Simulation summary

PBE run on CuPt-ordered In2AsSb (space group R3m), Si substituting for Sb, 1 in 7 finished: substitution energy = 1.02 eV
PBE+rVV10L run on w-indium nitride, (11-20) surface plane, t_film = 7.1 Å finished: electron affinity = 4.87 eV; vs experiment: InN (P63mc): electron affinity 5.7 eV
PBEsol run on fluorite-type Al2Cu (space group Fm-3m) finished: density of states within about 0.4 eV of the Fermi level = 0.277 states/eV per atom
PBE run on moissanite-6H (silicon carbide), neutral interstitial Cu, Si-rich limit, 48-atom supercell finished: defect formation energy = 5.90 eV
PBE run on Mo2WNb2 (space group #12), (110) surface plane, t_film = 8.5 Å finished: density of states within about 0.2 eV of the Fermi level = 0.845 states/eV per atom
PBE run on PbScY (space group #139), (100) surface plane, t_film = 9.0 Å finished: density of states within about 0.2 eV of the Fermi level = 1.522 states/eV per atom
HSE06@PBE run on HgCdMgTe3 (space group #44), (010) surface plane, t_film = 9.2 Å finished: theoretical band gap = 1.99 eV
PBEsol run on magnesium metagermanate ilmenite, (11-20) surface plane, t_film = 7.4 Å finished: ionization energy = 7.04 eV
PBE run on SnGa (space group #194), (10-10) surface plane, t_film = 11.5 Å finished: surface energy = 0.43 J/m2
PBEsol run on Cu (space group Fm-3m), Al substituting for Cu, 1 in 27 finished: substitution energy = -0.62 eV
PBEsol run on PtPdGe (space group #1), neutral Pt-on-Pd antisite defect (site 3 of 3), 27-atom simulation cell, with respect to the elemental phases finished: defect formation energy = 0.23 eV
WC run on alpha-cobalt, (0001) surface plane, t_film = 6.0 Å finished: theoretical band gap = 0.00 eV; vs experiment: bulk Co (P63/mmc): band gap 0 eV (a metal, no gap)
PET-OMat-S (machine-learned potential) run on wurtzite magnesium telluride (space group #186), neutral Mg-site vacancy, Te-rich limit, 36-atom supercell finished: defect formation energy = 1.60 eV
MACE-MPA-0 (machine-learned potential) run on 3R-tantalum disulfide (space group #160), two-dimensional structure, thickness 1 layer (remark: doubtful: it includes the strain energy of another functional's geometry) finished: energy of formation = -1.05 eV/atom
PBEsol run on α-zirconium, (10-10) surface plane, t_film = 13.8 Å finished: work function = 3.89 eV; vs experiment: Zr (P63/mmc): work function 4.13 eV (thermionic emission)
PBE run on indium arsenide, (110) thin film, thickness ≈ 11 Å, Sb substituted for the outermost As finished: theoretical smallest direct gap = 0.443 eV